DFT results

| Compound | Symmetry | Case | Functional | Remark | Result |
|---|---|---|---|---|---|
| cuprite dicopper oxide | - | copper-site sodium (NaCu), charge 0, atom: Cu with 2 O at 1.83 to 1.84 Å, 3.1 Å from the defect | PBEsol ΔSCF on r²SCAN geometries | such values missed their lab check, which had only other elements | Cu 2p core-electron binding energy shift (ΔCEBE) relative to the pristine lattice 0.15 eV |
| diamond cubic elemental silicon | Fd-3m | tin–copper complex ($\mathrm{Sn_{Si}}$–$\mathrm{Cu_{i}}$), charge +1, atom: Cu with 9 Si at 2.43 to 2.78 Å and 1 Sn at 2.77 Å, part of the defect | r²SCAN ΔSCF | such values missed their lab check, which had only other elements; one k-point can split like atoms by about 0.3 eV | Cu 2p binding energy minus that of interstitial copper in charge state +1 -0.08 eV; Cu 2p initial-state CLS vs. Cu_i (q = +1) -0.11 eV; final-state contribution to the Cu 2p core-level shift relative to interstitial Cu in charge state +1 0.03 eV |
| alpha-aluminium oxide | R-3c | copper interstitial ($\mathrm{Cu_{i}}$), charge +1, atom: Cu with 6 O at 2.06 Å and 2 Al at 2.18 to 2.19 Å, part of the defect | HSE06 ΔSCF on r²SCAN geometries | such values missed their lab check, which had only other elements | Cu 2p XPS chemical shift vs. Cu on the Al site (q = -2) 2.84 eV |